Computed values

| Crystal | Space group | Case | Theory | Ionization energy [eV] |
|---|---|---|---|---|
| Fe(BF4)F | C2/c | (100) surface, ending in F over F and FeBF, from the bulk band edges | HSE06 hybrid DFT | 7.1 |
| (110)-oriented LiScSi2O6 clinopyroxene surface | No. 15 | O termination above Sc, from the bulk band edges | HSE06 hybrid DFT | 8.7 |
| (100)-oriented sulvanite-type copper tantalum sulfide surface | No. 215 | a half-occupied layer of Cu termination above 2 S, from the bulk band edges | HSE06 hybrid DFT | 5.3 |
| (111)-oriented antifluorite diberyllium carbide surface | - | Be termination above C, from the bulk band edges | r2SCAN meta-GGA | 3.4 |
| (01-11)-oriented CaZn2N2 surface | No. 164 | N termination above CaZn2, from the bulk band edges | HSE06 hybrid DFT | 3.3 |
| strontium tetraborate (SrB4O7) | No. 31 | (010) facet, 2 O termination above 2 B and SrO, from the bulk band edges | HSE06 hybrid DFT | 7.9 |
| BaPdWO6 | P312 | (11-22) surface, ending in half a plane of O over O, half a plane of O and BaPdW, from the bulk band edges | r2SCAN meta-GGA | 6.7 |
| (001)-oriented RuIn3 surface | No. 136 | a half-occupied layer of In termination above In, from the bulk band edges | HSE06 hybrid DFT | 4.0 |
| (10-12)-oriented magnetoplumbite-type CA6 surface | - | a half-occupied layer of Al termination above AlO, from the bulk band edges | HSE06 hybrid DFT | 7.1 |
| Yb2MgS4 | Fd-3m | (110) surface, ending in YbS1.5 (out of YbS2) over YbMgS2, from the bulk band edges | r2SCAN meta-GGA | 5.5 |
| (111)-oriented LaGaOS2 surface | No. 57 | GaS2 termination above O, from the bulk band edges | r2SCAN meta-GGA | 5.9 |
| MgGaO(BO3) | No. 62 | (210) facet, 4 O termination above B, from the bulk band edges | r2SCAN meta-GGA | 6.7 |
| (100)-oriented Pb2Ti3O8 surface | No. 12 | Pb termination above O, from the bulk band edges | HSE06 hybrid DFT | 5.0 |
| (001)-oriented Ag2In2TeS3 surface | No. 5 | Ag termination above Te, from the bulk band edges | HSE06 hybrid DFT | 5.8 |
| (10-10)-oriented α-uranium oxide tetrafluoride surface | - | a half-occupied layer of F termination above 2 O, from the bulk band edges | r2SCAN meta-GGA | 10.3 |
| (11-1)-oriented Cu2ZnSiSe3S surface | No. 8 | Cu termination above Se, from the bulk band edges | r2SCAN meta-GGA | 5.4 |